Calculated properties

When a (10-11)-oriented surface of rhombohedral Sr6Nb7O21 in R-3 is calculated with r2SCAN+rVV10, the surface formation energy is 1.60 J/m^2.

When cubic LiIn2S4 in Fd-3m is calculated with r2SCAN+rVV10, the volume is 21.6 A^3/atom.

When orthorhombic TlTiTaO5 in Pnma is calculated with HSE06+D3, the theoretical smallest direct band-gap energy Eg,dir is 4.16 eV, the theoretical band-gap energy (incl. SOC) is 4.14 eV, the ρ is 7.25 g/cc and the energy above the convex hull of competing phases is 9 meV per atom.

We ran linear response in r2SCAN on orthorhombic LaBi2 in Pnnm and found that its r2SCAN electron-phonon coupling strength is 0.47.

We ran DFT-r2SCAN on rhombohedral Y3PS3 in R3c and found that its net magnetic moment μ is 0.00 μ_B/atom.

When a (011)-oriented surface of triclinic MnTiSiO5 in P-1 is calculated with r2SCAN+U, the surface formation energy is 1.07 J/m^2.

When orthorhombic Ca6NbO8 in Cmmm is calculated with DFT-r2SCAN, the net magnetic moment μ is 0.00 μ_B/atom.

When monoclinic GeNb9O9Br20F in Cm is calculated with DFT-r2SCAN, the volume is 24.5 A^3/atom.